an adsorbed Mg 4-mer on O-modified Ru(0001) (2×2 adlayer, θ = 1/4, hcp threefold sites) (most favorable stacked or standing-up configuration) was studied in r²SCAN+rVV10 (remark: the slab's magnetism may be an artefact), where its minimum intra-cluster Mg-Mg bond length equals 2.98 Å, its shortest bond length to surface O equals 1.96 Å, its Σq_Bader over the cluster atoms equals 3.26 e, its m_s of the cluster (Hirshfeld, net) equals 1.3 Bohr magnetons and its binding energy of the cluster to the surface, relative to the free cluster in the same frozen geometry (positive if bound) equals 6.39 eV.

Mg5 adsorbed on single-layer 1T-HfS2 (lowest-energy flat-lying configuration) was studied in r²SCAN+rVV10 (remark: the flat form isn't level), where its minimum intra-cluster Mg-Mg bond length equals 2.87 Å, its shortest bond length to surface S equals 2.46 Å, its m_s of the cluster (Hirshfeld, net) equals 0.0 Bohr magnetons and its binding energy of the cluster to the surface, relative to the free cluster in the same frozen geometry (positive if bound) equals 5.80 eV.

a 3-atom magnesium nucleus on the clean InP(110) surface (most favorable stacked or standing-up configuration) was studied in r²SCAN+rVV10 (remark: may include a change of the surface itself), where its minimum intra-cluster Mg-Mg bond length equals 3.10 Å, its shortest bond length to surface P equals 2.50 Å, its Σq_Bader over the cluster atoms equals 3.94 e, its m_s of the cluster (Hirshfeld, net) equals 0.6 Bohr magnetons and its binding energy of the cluster to the surface, relative to the free cluster in the same frozen geometry (positive if bound) equals 3.55 eV.